Simulation summary

| formula | case | theory | remark | result |
|---|---|---|---|---|
| amorphous SiO2 with 4.1 OH/nm² | reaction [C5H15N2Si]* + Ru(tmm)(CO)3 → [C5H15N2Si]Ru(tmm)(CO)2* + CO (Ru(tmm)(CO)3 = tricarbonyl(trimethylenemethane)ruthenium) at a full inhibitor layer of tris(dimethylamino)(methyl)silane (bound by SiMe(NMe2)3 + H* → SiC5H15N2* + C2H7N; 1.4 per nm²), surface cell area 1.45 nm², p = 10 Pa | transition-state theory on HSE06-D3(BJ)//r²SCAN+rVV10 | not checked against measurements; an unconfirmed saddle; one patch of a glass that a learned potential made; the slab has a lower form; with estimated vibrations | lg(k/s⁻¹) for the reaction starting from the adsorbed state, 250 °C -8.5 |
| hydroxylated m-ZrO2(-111) with 4.5 bridging OH/nm² | reaction O-[C4H12NSi]* + Ru(EtCp)2 → O-Ru(EtCp)* + [C4H12NSi]EtCp* (Ru(EtCp)2 = bis(ethylcyclopentadienyl)ruthenium) at a full inhibitor layer of bis(dimethylamino)dimethylsilane (bound by SiMe2(NMe2)2 + H* → SiC4H12N* + C2H7N; 2.3 per nm²), less one molecule per cell,, surface cell area 1.33 nm², p = 10 Pa | transition-state theory on HSE06-D3(BJ)//r²SCAN+rVV10 | not checked against measurements; from a constrained structure, not a true saddle; with estimated vibrations | lg(k/s⁻¹) for the reaction starting from the adsorbed state, 250 °C -57.1 |
| amorphous Al2O3 with 7.2 OH/nm² | reaction iPrOH → OiPr* + H* (by O-H scission; iPrOH = isopropanol), surface cell area 1.11 nm², p = 10 Pa | transition-state theory on ωB97M-V//r²SCAN+rVV10 | r2SCAN+rVV10 missed its lab check on sticking probabilities; one patch of a glass that a learned potential made; the slab has a lower form; with estimated vibrations | lg(k/s⁻¹) for the reaction starting from the adsorbed state, 250 °C 6.7 |
| TiN (100), bare | reaction WCl5 → WCl4* + Cl* at a full inhibitor layer of acetic acid (bound by AcOH → C2H3O2* + ½ H2; 5.6 per nm²), surface cell area 1.78 nm², p = 10 Pa | transition-state theory on optB88-vdW//r²SCAN+rVV10 | not checked against measurements; a higher saddle may lie on the way; each molecule is taken to wait as the bound ion; the adsorbed precursor is ionized, so this holds only at about one per cell; with estimated vibrations | lg(k/s⁻¹) for the reaction starting from the adsorbed state, 400 °C -11.2 |
| bare Ru(0001) | reaction [C5H6O2]H* + RuCp2 → [C5H6O2]Ru(C5H5)* + CpH (RuCp2 = bis(cyclopentadienyl)ruthenium) at a full inhibitor layer of acetylacetone (enol) (bound by Hacac → C5H7O2* + ½ H2; 2.5 per nm²), 1.57 nm² cell, gas at 10 Pa | transition-state theory on optB88-vdW//r²SCAN+rVV10 | not checked against measurements; with estimated vibrations | lg(k/s⁻¹) for the reaction starting from the adsorbed state, 250 °C -10.6 |
| amorphous Si3N4 with 4.3 NH2 and 4.3 NH per nm², carrying the product of Ru(chd)(CO)3 → Ru(chd)(CO)2* + CO | reaction Ru(chd)(CO)2* + H2 → RuH(CO)2(chd·H)* (and then RuC8H10O2 leaves to the gas), surface cell area 1.16 nm², p = 10 Pa | transition-state theory on rev-vdW-DF2//r²SCAN+rVV10 | not checked against measurements; its edge-sharing tetrahedra may be unusually reactive; one patch of a glass that a learned potential made; the slab has a lower form | lg(k/s⁻¹) for the reaction starting from the adsorbed state, 250 °C 3.7 |
| Pt (111), bare | reaction MoCp2H2 → MoH(C5H5)2* + H* (MoCp2H2 = bis(cyclopentadienyl)dihydridomolybdenum), surface cell area 1.07 nm², p = 10 Pa | transition-state theory on optB88-vdW//r²SCAN+rVV10 | r2SCAN+rVV10 missed its lab check on sticking probabilities; its electronic state is in doubt; the adsorbed molecule has a nearly broken bond; with estimated vibrations | lg(k/s⁻¹) for the reaction starting from the adsorbed state, 250 °C 6.0 |
| Cu (111), bare | reaction [C4H9S]* + SiH2I2 → I* + [C4H9S]SiH2I* at a full inhibitor layer of butanethiol (bound by BuSH → C4H9S* + ½ H2; 6.1 per nm²), surface cell area 1.48 nm², p = 10 Pa | transition-state theory on rev-vdW-DF2//r²SCAN+rVV10 | not checked against measurements; a higher saddle may lie on the way; an inhibitor lifts off the surface, over an unknown barrier; from a constrained structure, not a true saddle; includes a rearrangement of the surface; the top may be a constrained point on the way into the layer; with estimated vibrations | lg(k/s⁻¹) for the reaction starting from the adsorbed state, 400 °C -4.3 |
| bare TiSi2(001) in the C54 phase | reaction MoO2Cl2 → MoO2Cl* + Cl* at a full inhibitor layer of acetic acid (bound by AcOH → C2H3O2* + H*; 3.2 per nm²), less one molecule per cell,, surface cell area 1.57 nm², p = 10 Pa | transition-state theory on rev-vdW-DF2//r²SCAN+rVV10 | not checked against measurements; the slab has a lower form; with estimated vibrations | lg(k/s⁻¹) for the reaction starting from the adsorbed state, 400 °C 12.6 |
| amorphous HfO2 with 6.7 OH/nm² | reaction HfCl4 → HfCl3* + Cl* at a full inhibitor layer of butanethiol (bound by BuSH + OH* → C4H9S* + H2O; 3.3 per nm²), surface cell area 1.19 nm², p = 10 Pa | transition-state theory on ωB97M-V//r²SCAN+rVV10 | not checked against measurements; an unconfirmed saddle; one patch of a glass that a learned potential made; with estimated vibrations | lg(k/s⁻¹) for the reaction starting from the adsorbed state, 250 °C 5.8 |
| NiAl (110), bare | reaction MoCl5 → MoCl4* + Cl* at a full inhibitor layer of aniline (bound by aniline → C6H6N* + ½ H2; 4.3 per nm²), surface cell area 0.92 nm², p = 10 Pa | transition-state theory on optB88-vdW//r²SCAN+rVV10 | not checked against measurements; from a constrained structure, not a true saddle; the adsorbed precursor is ionized, so this holds only at about one per cell; the inhibitors move aside, over an unknown barrier; the top may be a constrained point on the way into the layer; with estimated vibrations | lg(k/s⁻¹) for the reaction starting from the adsorbed state, 400 °C -4.7 |
| W (110), bare | reaction MoCl5 → MoCl4* + Cl* at a full inhibitor layer of butylamine (bound by BuNH2 → C4H10N* + ½ H2; 6.1 per nm²), less one molecule per cell,, surface cell area 1.48 nm², p = 10 Pa | transition-state theory on rev-vdW-DF2//r²SCAN+rVV10 | not checked against measurements; from a constrained structure, not a true saddle; other bonds change too; the adsorbed precursor is ionized, so this holds only at about one per cell; the inhibitors move aside, over an unknown barrier; the top may be a constrained point on the way into the layer; with estimated vibrations | lg(k/s⁻¹) for the reaction starting from the adsorbed state, 400 °C 3.1 |
| bare Mo(110) | reaction [C4H7O]* + Ru(tmm)(CO)3 → [C4H7O]Ru(tmm)(CO)2* + CO (Ru(tmm)(CO)3 = tricarbonyl(trimethylenemethane)ruthenium) at a full inhibitor layer of butanal (bound by butanal → C4H7O* + ½ H2; 5.9 per nm²), less one molecule per cell,, 1.54 nm² cell, gas at 10 Pa | transition-state theory on rev-vdW-DF2//r²SCAN+rVV10 | not checked against measurements; from a constrained structure, not a true saddle; with estimated vibrations | lg(k/s⁻¹) for the reaction starting from the adsorbed state, 250 °C -15.8 |